Computed values

Task: estimate the r2SCAN with spin-orbit coupling result for Co3Ge7 in Im-3m.
Answer: inversion energy by r2SCAN (negative if inverted) -0.36 eV

Task: estimate the r2SCAN with spin-orbit coupling result for Pd₃SeS₂ in P4₂/mmc, No. 131.
Answer: inversion energy by r2SCAN (negative if inverted) -0.14 eV

Task: estimate the r2SCAN with spin-orbit coupling result for ZnGeAs₂ in Pbam, No. 55.
Answer: inversion energy by r2SCAN (negative if inverted) -0.08 eV

Task: estimate the r2SCAN with spin-orbit coupling result for Co₃Ge₃Si₄ in Im3̄m, No. 229.
Answer: inversion energy by r2SCAN (negative if inverted) 0.38 eV

Task: estimate the r2SCAN with spin-orbit coupling result for cubic perovskite BaPbO₃.
Answer: inversion energy by r2SCAN (negative if inverted) -0.72 eV

Q: What does r2SCAN with spin-orbit coupling give for Fe₃NiP₁₀S₂ in P1̄, No. 2?
A: The inversion energy by r2SCAN (negative if inverted) is 0.02 eV.

Task: estimate the r2SCAN with spin-orbit coupling result for HgCdTe₂ in F4̄3m, No. 216.
Answer: inversion energy by r2SCAN (negative if inverted) -0.04 eV

Q: What does r2SCAN with spin-orbit coupling give for GeSiSe₂ in P2₁/m, No. 11?
A: The inversion energy by r2SCAN (negative if inverted) is 0.24 eV.

Task: estimate the r2SCAN with spin-orbit coupling result for LiAlTiSe₄ in P2/m, No. 10.
Answer: inversion energy by r2SCAN (negative if inverted) 0.20 eV

Q: What does r2SCAN with spin-orbit coupling give for Rb3InAs2 in Ibam?
A: The inversion energy by r2SCAN (negative if inverted) is 0.88 eV.

Task: estimate the r2SCAN with spin-orbit coupling result for SrGe2S2 in P-3m1.
Answer: inversion energy by r2SCAN (negative if inverted) -0.60 eV

Q: What does r2SCAN with spin-orbit coupling give for BaHfSe₃ in P6₃/mmc, No. 194?
A: The inversion energy by r2SCAN (negative if inverted) is -0.01 eV.